r2SCAN+rVV10 gives TiMnTe<sub>4</sub> (P-3m1) (at 1 GPa) a lattice constant a of 3.813 Å, a lattice constant c of 12.51 Å, a density of 6.464 g/cm³, a mean distance to the nearest neighbour of 2.722 Å, a shortest distance from Te to its first shell of neighbours of 2.680 Å and a longest distance from Te to its first shell of neighbours of 2.764 Å. r2SCAN predicts that rutile IrO<sub>2</sub> has a lattice constant a of 4.487 Å, a lattice constant c of 3.162 Å, a density of 11.70 g/cm³, a mean distance to the nearest neighbour of 1.958 Å, a shortest distance from Ir to its first shell of neighbours of 1.958 Å and a longest distance from Ir to its first shell of neighbours of 1.994 Å. Experimentally, it has a = 4.505, c = 3.159 Å (rutile) and a density of 11.7 g/cm³. r2SCAN predicts that ordered Sn<sub>0.2</sub>Si<sub>0.8</sub>C (P3m1) has a lattice constant a of 3.175 Å, a lattice constant c of 13.08 Å, a density of 4.235 g/cm³ and a mean distance to the nearest neighbour of 1.900 Å. r2SCAN predicts that MgZn<sub>5</sub>S<sub>4</sub>Se<sub>2</sub> (P3m1) (+2% biaxial strain in the (0001) plane) has a lattice constant a of 3.976 Å, a lattice constant c of 19.01 Å, a density of 4.067 g/cm³, a mean distance to the nearest neighbour of 2.382 Å, a shortest distance from Se to its first shell of neighbours of 2.445 Å and a longest distance from Se to its first shell of neighbours of 2.501 Å. r2SCAN predicts that Sr<sub>2</sub>BeN<sub>2</sub> (I4/mmm) has a lattice constant a of 3.815 Å, a lattice constant c of 11.84 Å, a density of 4.093 g/cm³ and a mean distance to the nearest neighbour of 1.955 Å. PBEsol predicts that MoCo<sub>3</sub>Al<sub>2</sub> (P4/mmm) has a lattice constant a of 2.729 Å, a lattice constant c of 9.373 Å, a density of 7.774 g/cm³, a mean distance to the nearest neighbour of 2.455 Å and a mean distance from Co to its 13 nearest neighbours of 2.595 Å. r2SCAN gives Sc<sub>2</sub>Co<sub>3</sub>Ga (R-3m) (+0.5% uniaxial strain along [1-100]) a lattice constant a of 5.022 Å, a lattice constant c of 11.48 Å, a density of 6.705 g/cm³, a mean distance to the nearest neighbour of 2.529 Å, a shortest distance from Ga to its first shell of neighbours of 2.399 Å and a longest distance from Ga to its first shell of neighbours of 2.399 Å. r2SCAN predicts that V<sub>6</sub>Mn<sub>4</sub>CoPd (I4/mmm) (remark: doubtful) has a lattice constant a of 4.222 Å, a lattice constant c of 18.21 Å, a density of 7.068 g/cm³ and a mean distance to the nearest neighbour of 2.591 Å.